At the HSE03 level, W₂RuPt (P4/mmm) (remark: doubtful) shows a density of states within about 0.2 eV of the Fermi level of 0.383 states/eV per atom.
At the r²SCAN+D3(BJ) level, In₂Ga₄SeS₅ (Cm) shows a shortest distance from In to its first shell of neighbours of 2.494 Å and a longest distance from In to its first shell of neighbours of 2.605 Å.
According to MACE-MPA-0 (machine-learned potential), CrPd₅Cu₂ (I4/mmm) (remark: not the ground state) has an energy of formation of -0.1 eV/atom.
According to rVV10, C12H10Se2 (P21/c) has a volume of 12 Å³/atom.
According to vdW-DF-cx, CsKI₂O₆ (Pm) has a mean electron mass of 0.61 m_e.
According to PET-OMat-S+D3(BJ) (machine-learned potential), Cu₂SiSe₃ (Cc) has a volume of 20 Å³/atom.
According to DFT (PBEsol), UAu₂ (Cmmm) (+2% (001) biaxial strain) has a net moment of 0.0 μB/atom.
According to DFT (PBEsol), Sr₂Cu₂CoO₂S₂ (I4/mmm) has a calculated band gap of 0.0 eV.